Simulation summary

## bare W(110), reaction HfCp(NMe2)3 → C11H22HfN3* + H* (by C-H scission; HfCp(NMe2)3 = (cyclopentadienyl)tris(dimethylamido)hafnium) at a full inhibitor layer of acetylacetone (enol) (bound by Hacac → C5H7O2* + ½ H2; 2.7 per nm²), less one molecule per cell,, 1.48 nm² cell, gas at 10 Pa
transition-state theory on r2SCAN+rVV10 results
remark: not checked against measurements; assumes that the H is carried off; with estimated vibrations
log10(r_net / s⁻¹) per site at 150 °C, competing reactions neglected: -1.0
log10(r_net / s⁻¹) per site at 250 °C, competing reactions neglected: 1.7
log10(r_net / s⁻¹) per site at 350 °C, competing reactions neglected: 2.1

## Ru(0001) (clean surface), reaction [C4H7O]* + Hf(OtBu)4 → OtBu* + [C4H7O]Hf(OtBu)3* (Hf(OtBu)4 = tetrakis(tert-butoxo)hafnium) at a full inhibitor layer of butanal (bound by butanal → C4H7O* + ½ H2; 3.8 per nm²), less one molecule per cell,, A = 1.57 nm², P = 10 Pa
transition-state theory on r2SCAN+rVV10 results
remark: not checked against measurements; with estimated vibrations
log10(r_net / s⁻¹) per site at 150 °C, competing reactions neglected: -17.6
log10(r_net / s⁻¹) per site at 250 °C, competing reactions neglected: -15.3
log10(r_net / s⁻¹) per site at 350 °C, competing reactions neglected: -13.7

## TiN(111) capped by 1 ML O in the next-layer N positions, with one in three O bearing H, reaction Ru(tmm)(CO)3 → Ru(tmm)(CO)2* + CO (Ru(tmm)(CO)3 = tricarbonyl(trimethylenemethane)ruthenium) at a full inhibitor layer of trimethoxy(propyl)silane (bound by Si(nPr)(OMe)3 + H* → SiC5H13O2* + CH4O; 1.8 per nm²), A = 1.62 nm², P = 10 Pa
transition-state theory on r2SCAN+rVV10 results
remark: not checked against measurements; from a constrained structure, not a true saddle; the separated products may be too high; with estimated vibrations
log10(r_net / s⁻¹) per site at 150 °C, competing reactions neglected: -19.2
log10(r_net / s⁻¹) per site at 250 °C, competing reactions neglected: -15.6
log10(r_net / s⁻¹) per site at 350 °C, competing reactions neglected: -13.1

## amorphous Al₂O₃ with 7.2×10¹⁴ OH/cm², reaction Mo(C6H6)2 → Mo(C6H6)* + C6H6, A = 1.11 nm², P = 10 Pa
transition-state theory on rev-vdW-DF2//r2SCAN+rVV10 results
remark: this method missed its lab check on sticking probabilities; a higher saddle may lie on the way; a lower path may exist; a structure isn't fully relaxed; an upper limit; one patch of a glass that a learned potential made; other bonds change too; the slab has a lower form
log10(r_net / s⁻¹) per site at 150 °C, competing reactions neglected: -12.2
log10(r_net / s⁻¹) per site at 250 °C, competing reactions neglected: -9.7
log10(r_net / s⁻¹) per site at 350 °C, competing reactions neglected: -7.9
log10(r_net / s⁻¹) per site at 450 °C, competing reactions neglected: -6.7

## OH/NH-covered β-Si₃N₄(0001), with 6.0 OH nm⁻² and 6.0 NH nm⁻², reaction O-[C3H9Si]* + HfCl4 → O-HfCl3* + [C3H9Si]Cl at a full inhibitor layer of (dimethylamino)trimethylsilane (bound by SiMe3(NMe2) + H* → SiC3H9* + C2H7N; 2.0 per nm²), A = 1.50 nm², P = 10 Pa
transition-state theory on rev-vdW-DF2//r2SCAN+rVV10 results
remark: not checked against measurements; the slab has a lower form; with estimated vibrations
log10(r_net / s⁻¹) per site at 150 °C, competing reactions neglected: -22.3
log10(r_net / s⁻¹) per site at 250 °C, competing reactions neglected: -18.3
log10(r_net / s⁻¹) per site at 350 °C, competing reactions neglected: -15.5

## amorphous SiO2 with 4.1 OH per nm², reaction C2H3O2* + H* → AcOH at a full inhibitor layer of acetic acid (bound by AcOH + OH* → C2H3O2* + H2O; 3.4 per nm²), 1.45 nm² cell
transition-state theory on ωB97M-V//r2SCAN+rVV10 results
remark: r2SCAN+rVV10 missed its lab check on layers' densities and losses; one patch of a glass that a learned potential made; the loss may only thin the layer; the slab has a lower form
log10(r_net / s⁻¹) per site at 150 °C, competing reactions neglected: -4.7
log10(r_net / s⁻¹) per site at 250 °C, competing reactions neglected: -1.3
log10(r_net / s⁻¹) per site at 350 °C, competing reactions neglected: 1.0
log10(r_net / s⁻¹) per site at 450 °C, competing reactions neglected: 2.7

## amorphous HfO₂ with 6.7×10¹⁴ OH/cm², reaction O-H* + Hf(MeCp)2Me2 → O-Hf(MeCp)Me2* + MeCpH (Hf(MeCp)2Me2 = dimethylbis(methylcyclopentadienyl)hafnium) at a full inhibitor layer of aniline (bound by aniline + OH* → C6H6N* + H2O; 4.2 per nm²), A = 1.19 nm², P = 10 Pa
transition-state theory on HSE06-D3(BJ)//r2SCAN+rVV10 results
remark: not checked against measurements; crowded by its periodic images; from a constrained structure, not a true saddle; one patch of a glass that a learned potential made; the final products' energy is unknown; with estimated vibrations
log10(r_net / s⁻¹) per site at 150 °C, competing reactions neglected: -74.2
log10(r_net / s⁻¹) per site at 250 °C, competing reactions neglected: -60.5
log10(r_net / s⁻¹) per site at 350 °C, competing reactions neglected: -51.2

## Mo(110) (clean surface), reaction [C6H17N2Si]* + Mo(CO)6 → [C6H17N2Si]Mo(CO)5* + CO at a full inhibitor layer of bis(dimethylamino)dimethylsilane (bound by SiMe2(NMe2)2 → SiC6H17N2* + ½ H2; 2.0 per nm²), A = 1.54 nm², P = 10 Pa
transition-state theory on r2SCAN+rVV10 results
remark: not checked against measurements; an unconfirmed saddle; other bonds change too; with estimated vibrations
log10(r_net / s⁻¹) per site at 150 °C, competing reactions neglected: -20.6
log10(r_net / s⁻¹) per site at 250 °C, competing reactions neglected: -17.1
log10(r_net / s⁻¹) per site at 350 °C, competing reactions neglected: -14.7

## Cu(111) (clean surface), reaction HfCl4 → HfCl3* + Cl* at a full inhibitor layer of trichloro(propyl)silane (bound by Si(nPr)Cl3 → SiC3H7Cl2* + Cl*; 2.0 per nm²), less one molecule per cell,, A = 1.48 nm², P = 10 Pa
transition-state theory on rev-vdW-DF2//r2SCAN+rVV10 results
remark: not checked against measurements; the product can fall back, so it assumes a further step that takes 1 s; with estimated vibrations
log10(r_net / s⁻¹) per site at 150 °C, competing reactions neglected: -2.5
log10(r_net / s⁻¹) per site at 250 °C, competing reactions neglected: -4.2
log10(r_net / s⁻¹) per site at 350 °C, competing reactions neglected: -5.4